Ni5CuAl4 (P4/mmm), (110)-oriented surface, slab thickness = 6.1 Å by r2SCAN meta-GGA -> mean NN distance 2.404 angstrom, vertical distance between the film's topmost and bottommost nuclei 4.250 angstrom, shortest interatomic contact 2.329 angstrom
Mn4GaAl (Cmmm), (100)-oriented surface, slab thickness = 7.8 Å by r2SCAN meta-GGA (remark: doubtful) -> mean NN distance 2.449 angstrom, vertical distance between the film's topmost and bottommost nuclei 7.646 angstrom, shortest interatomic contact 2.399 angstrom